DFT results

WTeSe on PtS2; r2SCAN+rVV10; binding energy 16.12 meV/Å²; spacing 3.412 Å; interface dipole -0.06 eV
Pn-3m Cu2O(110) on F-43m InP(110); r2SCAN+rVV10 with HSE06 band edges; valence offset (film less substrate) -0.02 eV; conduction offset (film less substrate) 0.55 eV
P63/mmc La(0001) on P-4m2 AlGaAs2(100) [zincblende (110)]; r2SCAN+rVV10 with HSE06 band edges (remark: this method failed a lab check: a barrier's change between two metals on one substrate); electron barrier 0.79 eV; hole barrier 0.96 eV
Mg(0001) on BN(0001) (layered boron nitride structure); r2SCAN+rVV10 (remark: this method failed its lab check); work of separation 0.23 J/m²; work of adhesion (at most twice the metal's surface energy) 0.23 J/m²; contact angle 131 degrees